α-B2O3; rev-vdW-DF2 (remark: has imaginary modes); closest B–B separation: 2.511 Å; minimum B-O distance: 1.372 Å; closest O–O separation: 2.336 Å
(10-13)[1-210] symmetric tilt grain boundary in AlB2-type TiB2; r²SCAN; shortest boron-boron distance: 1.73 Å; shortest B–Ti interatomic distance: 2.25 Å; shortest titanium-titanium distance: 2.56 Å
orthorhombic V2B3 [#63]; rev-vdW-DF2; closest B–B separation: 1.720 Å; minimum B-V distance: 2.206 Å; closest V–V separation: 2.685 Å
orthorhombic IrB [#63]; rev-vdW-DF2; closest B–B separation: 2.290 Å; minimum B-Ir distance: 2.106 Å; closest Ir–Ir separation: 2.811 Å
hexagonal ZrB2 [#191], AlB2-type structure, in shear on (11-22) along [11-2-3], other stresses relaxed; r²SCAN (remark: past the first instability in r2SCAN); minimum B–B distance at maximum stress among atoms that are neighbors in the unstrained crystal: 1.73 Å; d_max(B–B) at peak stress over the neighbour pairs of the undeformed lattice: 2.18 Å; minimum Zr–B distance at maximum stress among atoms that are neighbors in the unstrained crystal: 2.47 Å; d_max(Zr–B) at peak stress over pairs that are neighbors at zero strain: 2.63 Å
AlB2-type ScB2; rev-vdW-DF2; closest B–B separation: 1.809 Å; minimum B-Sc distance: 2.521 Å; closest Sc–Sc separation: 3.134 Å
tetragonal Co2B [#140]; rev-vdW-DF2; closest B–B separation: 2.117 Å; minimum B-Co distance: 2.119 Å; closest Co–Co separation: 2.336 Å
tetragonal W2B [#140]; rev-vdW-DF2; closest B–B separation: 2.391 Å; minimum B-W distance: 2.386 Å; closest W–W separation: 2.675 Å
orthorhombic Rh2B [#62]; rev-vdW-DF2; closest B–B separation: 3.336 Å; minimum B-Rh distance: 2.088 Å; closest Rh–Rh separation: 2.636 Å
orthorhombic Pd3B [#62]; rev-vdW-DF2; closest B–B separation: 3.284 Å; minimum B-Pd distance: 2.149 Å; closest Pd–Pd separation: 2.732 Å
B6P [R-3m]; rev-vdW-DF2; closest B–B separation: 1.733 Å; minimum B-P distance: 1.913 Å; closest P–P separation: 2.252 Å